Calculated properties

Sulfur replacing chlorine (S_Cl) in Cs2OsO2Cl4 [I4/mmm] (25% S) was studied in DD-r2SCANH, where its computed largest gap near EF equals 4.264 eV, its computed occupied-unoccupied gap equals 4.264 eV, its net spin magnetic moment per cell equals 1 μB and its largest atomic spin magnetic moment equals 0.519 μB.

Within hybrid DFT (HSE06), a neutral Pt-on-Mg antisite in Sr2MgPt4Ga3 [P-4m2] (40-atom cell, from the pure elements) (remark: doubtful: it includes the strain energy of another functional's geometry) is found to have a ΔEf of 0.5 eV.

Within hybrid DFT (HSE06), Mg2TiO4 [Pbam] is found to have a computed largest gap near EF of 4.228 eV and a computed occupied-unoccupied gap of 4.228 eV.

Within DFT (r2SCAN), CoPt4 [R-3m] is found to have a C13 of 171.8 GPa, a C33 of 360.8 GPa, a C44 of 41.77 GPa, a largest atomic spin magnetic moment of 2.188 μB, a VRH Poisson's ratio of 0.363 and a vL (polycrystal) of 4.307 km s⁻¹.

Within hybrid DFT (HSE06), Fe2CoNi3 [P-3m1] (remark: doubtful: the cells may be in different spin or electronic states, so their differences needn't come from the stated change) is found to have a net magnetization of 1.7 μB/atom.

Rhodium replacing tin (Rh_Sn) in α-SnS [Pnma] (1 in 16) was studied in PBE0-1/3, where its computed largest gap near EF equals 1.683 eV, its computed occupied-unoccupied gap equals 1.683 eV, its net spin magnetic moment per cell equals 1 μB and its largest atomic spin magnetic moment equals 0.655 μB. As measured, undoped SnS (orthorhombic, Pnma) has a band gap of 1.1 eV (approximate).

Within MACE-MPA-0 (machine-learned potential), Nb2Co3Sn [P63/mmc] is found to have an E_form of -0.1 eV/atom.

Within r2SCAN-L, In substituting for Tl in YbPdTl [P31m] (1 in 9) is found to have a density of electronic states g(E) within roughly 0.4 eV on either side of the Fermi level of 0.436 states/eV per atom.

Silver replacing thallium (Ag_Tl) in Li2Tl [Cmcm] (1 in 12) was studied in DFT (r2SCAN), where its substitution energy equals 0.4 eV.

A neutral Zn-on-Te antisite (next to 1 Cd and 3 Zn) in CdZnTe2 [R3m] (under -3% of biaxial strain in the (0001) plane ({111} on the underlying cubic axes), 28-atom cell, from the pure elements) was studied in DFT (PBEsol), where its ΔEf equals 3.2 eV.

Within TASK, MoFe4 [I4/mmm] (remark: doubtful) is found to have a density of electronic states g(E) within roughly 0.2 eV on either side of the Fermi level of 0.775 states/eV per atom, an electron spin polarization in an energy window around EF of -21.92 % and a largest atomic spin magnetic moment of 2.834 μB.

Zn substituting for Pt in A15 Nb3Pt [Pm-3n] (1 in 8) was studied in hybrid DFT (HSE06), where its substitution energy equals 1.5 eV.